Ti4PdS8 (C2/m) / r²SCAN / N(EF): 0.20 per eV per atom
AmFrTe4 (P4/nbm) / r2SCAN+rVV10 / N(EF): 0.49 per eV per atom
KCaCu2Cl6 (P-1) / r2SCAN+U+rVV10 / N(EF): 0.78 per eV per atom
Sn2AgPtSr2 (Pmc2_1) / r²SCAN / N(EF): 0.49 per eV per atom
Ru2MgCa2 (Immm) / r²SCAN / N(EF): 0.32 per eV per atom
Ni8As2P (C2/m) / r²SCAN / N(EF): 0.41 per eV per atom
Cu2Pd5Mg (I4/mmm) / r²SCAN / N(EF): 0.63 per eV per atom
AlCuNiHf (F-43m) / r²SCAN / N(EF): 0.38 per eV per atom
Ni16Hf6Ge7 (Fm-3m) / r²SCAN / N(EF): 0.52 per eV per atom
GaPt14Mn (Amm2) / r²SCAN / N(EF): 0.93 per eV per atom
Pd9Zr5P7 (Amm2) / r²SCAN / N(EF): 0.28 per eV per atom
MgIr2Cu (C2/m) / r²SCAN / N(EF): 0.74 per eV per atom
FeIr2 (Cmcm) / r²SCAN / N(EF): 0.86 per eV per atom
Cu2Ni (C2/m) / r²SCAN / N(EF): 0.53 per eV per atom
Ti3AgN (Pm-3m) / r²SCAN / N(EF): 0.49 per eV per atom
Ti3MgEu4O12 (P-1) / r²SCAN / N(EF): 1.01 per eV per atom
Pt5Ca2Si3 (Ibam) / r²SCAN / N(EF): 0.52 per eV per atom
Bi3Sn3La2 (Pmmm) / r2SCAN+rVV10 / N(EF): 0.70 per eV per atom
Y2Sc2CBi2 (I4/mmm) / r²SCAN / N(EF): 0.52 per eV per atom
In4Zn2Sr3 (C2/m) / r²SCAN / N(EF): 0.40 per eV per atom
InAgHf (Pmmn) / r²SCAN / N(EF): 0.60 per eV per atom
RhBiAs (P21/c) / r²SCAN / N(EF): 0.061 per eV per atom
In3MgBa4 (P4/mmm) / r²SCAN / N(EF): 0.60 per eV per atom
InIrRhZr (F-43m) / r²SCAN / N(EF): 0.69 per eV per atom
Ga5Ag6Ca3 (Pmmn) / r²SCAN / N(EF): 0.36 per eV per atom
FeNb3Se8S2 (Pm) / r2SCAN+rVV10 / N(EF): 0.30 per eV per atom
NbInTe2 (P-6m2) / r2SCAN+rVV10 / N(EF): 0.49 per eV per atom
Ag3Pd4 (I4/mmm) / r²SCAN / N(EF): 0.56 per eV per atom
Al2Ga4Ag2Mg3 (P-3m1) / r²SCAN / N(EF): 0.21 per eV per atom
Ca2IrPdP2 (Pmc21) / r²SCAN / N(EF): 0.62 per eV per atom
Ga4Au7Ca3 (C2/m) / r²SCAN / N(EF): 0.36 per eV per atom
Ga3Co4Ge (P4/mmm) / r²SCAN / N(EF): 0.34 per eV per atom